h-BN, Cr incorporated on the B sublattice / r²SCAN+rVV10 (remark: this charge state isn't settled) / distance from the Cr atom to its nearest neighbour, N (charge -1) 1.88 Å / displacement of the Cr atom from the lattice site (charge -1) 1.15 Å / distance from the Cr atom to its nearest neighbour, N (charge -2) 1.91 Å / displacement of the Cr atom from the lattice site (charge -2) 1.11 Å